{"compound": "RuCu4Al5", "space_group": "C2/m", "method": "DFT-PBEsol", "bulk modulus [GPa]": 134}
{"compound": "CrMn2Fe", "space_group": "Fm-3m", "method": "DFT-PBEsol", "remark": "doubtful: the cell is unstable against strain in DFT", "bulk modulus [GPa]": 230}
{"compound": "lanthanum germanide (LaGe)", "space_group": "Cmcm", "method": "HISS", "bulk modulus [GPa]": 72}
{"compound": "ScHf3C2Te2", "space_group": "P-6m2", "method": "PET-MAD-S 1.6 (machine-learned potential)", "bulk modulus [GPa]": 129}
{"compound": "sodium cadmium aluminum telluride (NaCd₂AlTe₄)", "space_group": "I4̄2m", "method": "DFT-PBEsol", "bulk modulus [GPa]": 34}
{"compound": "Pt3Ni4Cu", "space_group": "I4/mmm", "method": "DFT-PBEsol", "bulk modulus [GPa]": 234}
{"compound": "AgF2H", "space_group": "R-3m", "method": "PET-MAD-S 1.6 (machine-learned potential)", "bulk modulus [GPa]": 46}
{"compound": "SrY2F8", "space_group": "P4/mmm", "method": "DFT-r2SCAN", "bulk modulus [GPa]": 73}
{"compound": "cobalt nickel arsenide (CoNiAs)", "space_group": "F4̄3m", "method": "MACE-MPA-0 (machine-learned potential)", "bulk modulus [GPa]": 181}
{"compound": "intermetallic Ni₃Au", "space_group": "Pm3̄m", "method": "DFT-PBEsol", "bulk modulus [GPa]": 210}
{"compound": "titanium niobium carbide (TiNb₄C₄)", "space_group": "I4/m", "method": "DFT-PBEsol", "bulk modulus [GPa]": 242}
{"compound": "TlHF2", "space_group": "R-3m", "method": "DFT-PBEsol", "bulk modulus [GPa]": 25}
{"compound": "Sb₆MoO₁₂", "space_group": "R3̄", "method": "DFT-r2SCAN", "bulk modulus [GPa]": 23}
{"compound": "intermetallic V₁₁Cu", "space_group": "Immm", "method": "PET-OMat-S (machine-learned potential)", "bulk modulus [GPa]": 166}
{"compound": "strontium gold arsenide (SrAuAs)", "space_group": "P6₃/mmc", "system": "using the SrAuP cell parameters", "method": "vdW-DF3-opt2", "bulk modulus [GPa]": 87}
{"compound": "TiW₃CN₃", "space_group": "P3m1", "method": "MACE-MPA-0 (machine-learned potential)", "bulk modulus [GPa]": 364}
{"compound": "intermetallic FeNi₅", "space_group": "Cmmm", "method": "PET-OMat-S (machine-learned potential)", "bulk modulus [GPa]": 185}
{"compound": "intermetallic CeZnCd", "space_group": "P6̄2m", "method": "MACE-MPA-0 (machine-learned potential)", "bulk modulus [GPa]": 49}
{"compound": "IrNi2Si6", "space_group": "I4/mmm", "method": "MACE-MPA-0 (machine-learned potential)", "bulk modulus [GPa]": 173}
{"compound": "cobalt arsenide (Co₂As)", "space_group": "I4/mmm", "method": "DFT-HSE06", "bulk modulus [GPa]": 213}
{"compound": "intermetallic Pt₃Co₃Al₂", "space_group": "Pmmm", "method": "DFT-PBEsol", "bulk modulus [GPa]": 221}
{"compound": "yttrium germanide (Y₃Ge₇)", "space_group": "Cmmm", "method": "PET-OMat-S (machine-learned potential)", "bulk modulus [GPa]": 71}
{"compound": "Hf2Fe6B", "space_group": "Fm-3m", "method": "PET-OMat-S (machine-learned potential)", "bulk modulus [GPa]": 154}
{"compound": "intermetallic VNi₂Ga", "space_group": "P4/mmm", "method": "DFT-PBEsol", "bulk modulus [GPa]": 199}
{"compound": "zirconium platinum silicide (ZrPtSi)", "space_group": "P6̄2m", "method": "SevenNet-l3i5 (machine-learned potential)", "bulk modulus [GPa]": 185}
{"compound": "HfMo5", "space_group": "Cmmm", "system": "on the lattice of VMo5", "method": "DFT-PBEsol", "bulk modulus [GPa]": 320}
{"compound": "intermetallic Cu₂AgIn₄", "space_group": "R3̄m", "method": "MACE-MPA-0 (machine-learned potential)", "bulk modulus [GPa]": 52}
{"compound": "intermetallic Nb₅W₄Co", "space_group": "P4/mmm", "method": "DFT-PBEsol", "remark": "not the ground state; doubtful", "bulk modulus [GPa]": 242}
{"compound": "intermetallic YScPt₂", "space_group": "P4/mmm", "method": "DFT-r2SCAN", "bulk modulus [GPa]": 134}
{"compound": "intermetallic TiRhPtCu", "space_group": "Pmmm", "method": "PET-OMat-S (machine-learned potential)", "bulk modulus [GPa]": 202}
{"compound": "Zr₂Ti₂Si₃GeTe₄", "space_group": "C2", "method": "PET-MAD-S 1.6 (machine-learned potential)", "remark": "doubtful: it relaxed to a cell whose proportions differ from the given one's by over 8%", "bulk modulus [GPa]": 44}
{"compound": "YRh2Al2", "space_group": "I4/mmm", "method": "DFT-HSE06", "bulk modulus [GPa]": 129}